We ran optB88-vdW//r2SCAN+rVV10 on tetrakis(dimethylamido)hafnium adsorbed on a full inhibitor layer of pentanenitrile (bound by BuCN → C5H8N* + ½ H2; 2.5 per nm²), less one molecule per cell, on clean ruthenium (0001) surface (A = 1.57 nm² per cell) (remark: not checked against measurements) and found that its molecular adsorption energy (negative if bound) is -1.90 eV.

When tetrakis(dimethylamido)hafnium adsorbed on a full inhibitor layer of (dimethylamino)trimethylsilane (bound by SiMe3(NMe2) → SiC5H14N* + ½ H2; 1.9 per nm²), less one molecule per cell, on bare cubic-phase TaN(100) with a distortion (A = 1.54 nm² per cell) is calculated with transition-state theory on optB88-vdW//r2SCAN+rVV10 (remark: not checked against measurements; its electronic state is in doubt; the ideal slab's distortion is peculiar to this cell; with estimated vibrations), the activation energy of non-dissociative desorption at 250 °C (Arrhenius) is 1.46 eV, the log10 of the molecular desorption rate constant in s⁻¹ at 150 °C is 8.2 and the log10 of the molecular desorption rate constant in s⁻¹ at 250 °C is 11.6.